Simulation summary

r2SCAN meta-GGA predicts that interstitial Br in Mo (Im-3m) (most stable site, Br next to 5 Mo, host Mo displaced off the lattice sites) has a Bader charge on Br of -0.78 e and a Br Bader volume of 15.2 Å3. r²SCAN on r²SCAN+rVV10 geometries gives a Br atom (bonded to Hf; one of 3 alike) of intact adsorbed HfBr4 on amorphous Al2O3 with 7.2 OH per nm² (coverage 0.90 per nm²) (remark: one small patch, and a learned potential made the glass; the surface is metastable, as it has a lower form; a bond of the surface opens) a ground-state QTAIM charge of Br of -0.58 e, a net Bader charge of the core-ionized bromine atom, core-hole charge included of 0.11 e, an adsorbate's uptake of Bader electrons in response to core ionisation (overstates the charge transfer) of 0.18 and an initial-state ΔBE(Br 3d5/2) range across like atoms (max − min) of 0.58 eV.